{"compound": "Ag1 Au1 Br4 Cl2 Cs2(100) surface", "space_group": "I4/mmm, #139", "system": "15.1 Å thin film", "method": "mBEEF", "remark": "doubtful: it includes the strain energy of another functional's geometry", "surface energy [J/m2]": 0.13}
{"compound": "Al5 Co6 Ta1(010) surface", "space_group": "Cmmm, #65", "system": "18.3 Å thin film", "method": "EAM (force field)", "surface energy [J/m2]": 1.17}
{"compound": "N4 Ru1 Ti1 Zr2(100) surface", "space_group": "P2₁/m, #11", "system": "10.2 Å thin film", "method": "HSE06 hybrid DFT", "remark": "doubtful: it includes the strain energy of another functional's geometry", "surface energy [J/m2]": 2.42}
{"compound": "Ga2 Hf1 Ti2(100) surface", "space_group": "P4/mbm, #127", "system": "10.8 Å thin film", "method": "rev-vdW-DF2", "remark": "doubtful: it includes the strain energy of another functional's geometry", "surface energy [J/m2]": 2.24}
{"compound": "Ir8 Ru1(110) surface", "space_group": "I4/mmm, #139", "system": "22.9 Å thin film", "method": "HISS", "remark": "doubtful: it includes the strain energy of another functional's geometry", "surface energy [J/m2]": 3.66}
{"compound": "Co1 Mo2 Ni2 Si4(11-20) surface", "space_group": "P-3m1, #164", "system": "5.6 Å thin film", "method": "HSE06 hybrid DFT", "remark": "doubtful: it includes the strain energy of another functional's geometry", "surface energy [J/m2]": 1.99}
{"compound": "TaIr", "space_group": "Pmma", "system": "(001) surface, 14.4 Å film", "method": "r2SCAN+SOC", "remark": "doubtful: it includes the strain energy of another functional's geometry", "surface energy [J/m2]": 2.58}
{"compound": "Cr2As", "space_group": "P4/nmm", "system": "(100) surface, 8.7 Å film", "method": "DFT-LDA", "remark": "doubtful: it includes the strain energy of another functional's geometry", "surface energy [J/m2]": 2.46}
{"compound": "ordered Cd₀.₂Zn₀.₈Se₀.₈Te₀.₂(100) surface", "space_group": "I-4m2, #119", "system": "8.2 Å thin film", "method": "PET-OMAD-S (machine-learned potential)", "surface energy [J/m2]": 0.34}
{"compound": "Pt2 Te1(0001) surface", "space_group": "P6₃/mmc, #194", "system": "17.4 Å thin film", "method": "r2SCAN+SOC", "surface energy [J/m2]": 2.03}
{"compound": "Au1 La8 Zn2(100) surface", "space_group": "C2/m, #12", "system": "9.0 Å thin film", "method": "GGA-PBEsol", "surface energy [J/m2]": 0.99}
{"compound": "Ir3 Ru1(111) surface", "space_group": "Pm-3m, #221", "system": "6.6 Å thin film", "method": "r2SCAN meta-GGA", "surface energy [J/m2]": 2.57}
{"compound": "As1 Ga2 In1 Sb2(010) surface", "space_group": "Cm, #8", "system": "4.3 Å thin film", "method": "DFT-LDA", "remark": "doubtful: it includes the strain energy of another functional's geometry", "surface energy [J/m2]": 0.53}
{"compound": "Nb4 Ru1 Ta5(101) surface", "space_group": "P4/mmm, #123", "system": "9.5 Å thin film", "method": "r2SCAN meta-GGA", "surface energy [J/m2]": 2.74}
{"compound": "La3BiS2", "space_group": "P-3m1", "system": "(11-20) surface, 6.4 Å film", "method": "r2SCAN meta-GGA", "surface energy [J/m2]": 0.94}
{"compound": "Ca2 Cu3(11-20) surface", "space_group": "P-3m1, #164", "system": "8.2 Å thin film", "method": "PET-MAD-S 1.6 (machine-learned potential)", "surface energy [J/m2]": 0.93}
{"compound": "Ge1 Hf1 Ti1(10-10) surface", "space_group": "P-62m, #189", "system": "6.1 Å thin film", "method": "BEEF-vdW", "remark": "doubtful: it includes the strain energy of another functional's geometry", "surface energy [J/m2]": 2.31}
{"compound": "Cd1 O3 Zn2(110) surface", "space_group": "Cmc2₁, #36", "system": "10.1 Å thin film", "method": "GGA-PBEsol", "surface energy [J/m2]": 0.97}
{"compound": "Ag3 Al1(100) surface", "space_group": "C2/m, #12", "system": "10.0 Å thin film", "method": "r2SCAN meta-GGA", "surface energy [J/m2]": 1.11}
{"compound": "Se5 Te1 Y5(100) surface", "space_group": "C2/m, #12", "system": "12.2 Å thin film", "method": "DFT-LDA", "remark": "doubtful: it includes the strain energy of another functional's geometry", "surface energy [J/m2]": 1.41}
{"compound": "Ca1 Se6 Sn4(010) surface", "space_group": "Cmm2, #35", "system": "8.8 Å thin film", "method": "PBEsol+D3", "remark": "doubtful: it includes the strain energy of another functional's geometry", "surface energy [J/m2]": 0.48}
{"compound": "MgScPtAu", "space_group": "F-43m", "system": "(110) surface, 4.6 Å film", "method": "GGA-PBEsol", "surface energy [J/m2]": 1.23}
{"compound": "nickel(II) metavanadate (NiV₂O₆)", "space_group": "C2/c, #15", "system": "(001) face, 5.3 Å thin film", "method": "r2SCAN meta-GGA", "surface energy [J/m2]": 0.73}
{"compound": "Ba2 Ca1 O6 Te1(110) surface", "space_group": "Fm-3m, #225", "system": "11.8 Å thin film", "method": "HSE06 hybrid DFT", "surface energy [J/m2]": 1.14}
{"compound": "Al1 Mo1 Nb1 Ti1(110) surface", "space_group": "P4mm, #99", "system": "4.6 Å thin film", "method": "GGA-PBEsol", "surface energy [J/m2]": 2.31}
{"compound": "Mn2 Nb1 Zr1(110) surface", "space_group": "P4/mmm, #123", "system": "6.5 Å thin film", "method": "optPBE-vdW", "remark": "doubtful: it includes the strain energy of another functional's geometry", "surface energy [J/m2]": 2.26}
{"compound": "Al1 N2 Y1(100) surface", "space_group": "Pna2₁, #33", "system": "11.9 Å thin film", "method": "mBEEF", "remark": "doubtful: it includes the strain energy of another functional's geometry", "surface energy [J/m2]": 1.43}
{"compound": "ordered Ga₂Se₁.₅Te₁.₅(010) surface", "space_group": "Cm, #8", "system": "8.1 Å thin film", "method": "WC", "remark": "doubtful: it includes the strain energy of another functional's geometry", "surface energy [J/m2]": 0.39}
{"compound": "dicalcium stannate (Ca₂SnO₄)", "space_group": "Pbam, #55", "system": "(100) face, 8.6 Å thin film", "method": "optB88-vdW", "remark": "doubtful: it includes the strain energy of another functional's geometry", "surface energy [J/m2]": 1.90}
{"compound": "Ir1 Pt1 Si2 Y1(100) surface", "space_group": "P4/nmm, #129", "system": "8.2 Å thin film", "method": "HSE06 hybrid DFT", "remark": "doubtful: it includes the strain energy of another functional's geometry", "surface energy [J/m2]": 1.92}
{"compound": "Fe4 Ga1 Zn1(110) surface", "space_group": "C2/m, #12", "system": "10.5 Å thin film", "method": "GGA-PBEsol", "surface energy [J/m2]": 2.73}
{"compound": "rubidium nickel tribromide (RbNiBr₃)", "space_group": "P6₃/mmc, #194", "system": "(11-20) face, 7.2 Å thin film", "method": "HSE06 hybrid DFT", "remark": "not the ground state", "surface energy [J/m2]": 0.11}